Calculated properties

Mn₂Sn₃O₈ (P6₃mc, no. 186) was studied in DFT-r2SCAN, where its K0 equals 128 GPa.